Formula  Space group  System  Method  ΔE_sub [eV]
Cl4Cs2F2Ge  I4/mmm  Al atom occupying a Ge lattice site, 1 in 4  r2SCAN+rVV10  -1.80
Al4ScTi2  I4/mmm  Hf atom occupying a Ti lattice site, 1 in 8  HSE06  0.32